First-principles data

Crystal  System  Functional  Remark  Result
reaction ZrCpCl2* → ZrCpCl* + Cl* on Si-terminated ZrSi2(021) (axes c < a < b)  -  RPBE//rev-vdW-DF2  -  Ea from the adsorbed reactant 0.80 eV
a 4-atom Co cluster on Cu(111)  lowest flat-lying form  r²SCAN+rVV10  -  smallest Co-Co separation within the cluster 2.35 Å; shortest adsorbate–Cu(surface) distance 2.38 Å; net atomic charge summed over the cluster, Bader method 0.45 e; ms of the cluster (Hirshfeld, net) 8.4 μB; metal–support adhesion energy of the whole cluster, with the free cluster held in its adsorbed shape (positive if bound) 7.28 eV
gas-phase dissociation SbMe2(iPr)⁺ → SbMe2 + iPr⁺  -  ωB97M-V//ωB97X-D3(BJ)  not checked against measurements  dissociation energy D_0 1.81 eV
cubic gallium phosphide  point defect F_i, q = -1, defect density 1×10²⁰ cm⁻³, without phonon-carrier scattering  r²SCAN + T-matrix and Boltzmann transport  this method missed its lab check on dopants that give free carriers; the defect's scattering is probably a little low  average rate of phonon scattering by defects at 0.5 THz from bond-stiffness changes alone 0.0097 ns⁻¹; average rate of phonon scattering by defects at 1 THz from bond-stiffness changes alone 0.18 ns⁻¹; average rate of phonon scattering by defects at 1.5 THz from bond-stiffness changes alone 1.5 ns⁻¹; average rate of phonon scattering by defects at 2 THz from bond-stiffness changes alone 28 ns⁻¹; average rate of phonon scattering by defects at 3 THz from bond-stiffness changes alone 65 ns⁻¹
amorphous Si3N4, surface groups: 4.3 NH2/nm² + 4.3 NH/nm²  reaction [C5H7O2]* + HfCp(OMe)3 → OMe* + [C5H7O2]Hf(C5H5)(OMe)2 (HfCp(OMe)3 = (cyclopentadienyl)trimethoxohafnium) at a full inhibitor layer of acetylacetone (enol) (bound by Hacac + NH2* → C5H7O2* + NH3; 3.4 per nm²), less one molecule per cell,, 10 Pa gas pressure, 1.16 nm² cell  transition-state theory on r²SCAN+rVV10  not checked against measurements; an unconfirmed saddle; its edge-sharing tetrahedra may be unusually reactive; one patch of a glass that a learned potential made; the slab has a lower form; with estimated vibrations  log10(r_net / s⁻¹) per site at 150 °C, competing reactions neglected -28.6; log10(r_net / s⁻¹) per site at 250 °C, competing reactions neglected -24.3; log10(r_net / s⁻¹) per site at 350 °C, competing reactions neglected -21.3
InMe2(OiPr) adsorbed on α-cristobalite SiO2(101) with 4.9 single silanols per nm²  0.61 intact molecules per nm²  r²SCAN+rVV10  at best metastable, as a reacted form is lower in r2SCAN+rVV10  surface preparation energy (distortion to the adsorption geometry) 0.64 eV; adsorbate distortion energy 0.33 eV; ΔE_int of the deformed adsorbate and slab -2.68 eV; non-local dispersion part of the adsorption energy -0.40 eV
AlClI2(ads) → AlClI(ads) + I(ads) on IrAl(110) with mixed Al/Ir termination  -  RPBE//rev-vdW-DF2  this method puts whole depositions too far uphill  surface reaction energy ΔE, each adsorbate in its own cell -0.04 eV
gaseous Rh(C5Me5)⁻  quartet, anion of: (pentamethylcyclopentadienyl)rhodium  ωB97X-D3(BJ)  -  Rh Hirshfeld charge -0.33 e; Hirshfeld charge on the pentamethylcyclopentadienyl ligand -0.67 e; Hirshfeld spin population ρ_spin(Rh) 2.51; Hirshfeld spin population on the pentamethylcyclopentadienyl ligand 0.50